Computed values

Within rev-vdW-DF2, scheelite zirconium orthogermanate is found to have an elastic tensor component C33 of 307 GPa, an elastic tensor component C44 of 74.2 GPa and an elastic tensor component C66 of 96.0 GPa.